DFT results

With r²SCAN+rVV10, we obtain for MoCl5 adsorbed on SiO2 (amorphous, Si-CH3 surface density 4.1/nm²) (1.45 nm² periodic slab model) (remark: one patch of a glass that a learned potential made; the slab may have a lower form) a change in surface dipole moment per simulation cell upon adsorption (positive when its positive end faces outward) of -0.17 e Å, a vibrational zero-point term in the adsorption energy of 0.01 eV and a ΔS_ads (harmonic, 250 °C, 1 bar) of -168 J/(mol K).